First-principles data

Calculations on Ti2GaSi (space group Amm2) with r2SCAN yield a states at the Fermi level per eV per atom of its element (Ti 3d) of 0.91, a states at the Fermi level per eV per atom of its element (Ga 4s) of 0.004, a states at the Fermi level per eV per atom of its element (Ga 4p) of 0.093 and a states at the Fermi level per eV per atom of its element (Si 3p) of 0.051.

With r2SCAN, we obtain for Ca4In2O (space group I41/amd) (remark: metallic, and in good metals electrons carry most of the heat) a bulk over shear modulus of 1.28, a longitudinal sound speed of 4.97 km/s, a transverse sound speed of 3.07 km/s, a mean sound speed of 3.39 km/s, a Debye temperature of 351 K and a minimum lattice thermal conductivity of 0.75 W/(m K).

With r2SCAN+rVV10, we obtain for SrAcAlS4 (space group P21/m) a nearest neighbours (Al–S) of 2.22 Å, a nearest neighbours (Ac–S) of 2.96 Å and a nearest neighbours (Sr–S) of 2.97 Å.

Calculations on Ca4InGa3 (space group Pmm2) with r2SCAN (remark: metallic, and in good metals electrons carry most of the heat) yield a bulk over shear modulus of 1.42, a longitudinal sound speed of 4.43 km/s, a transverse sound speed of 2.67 km/s, a mean sound speed of 2.96 km/s, a Debye temperature of 294 K and a minimum lattice thermal conductivity of 0.61 W/(m K).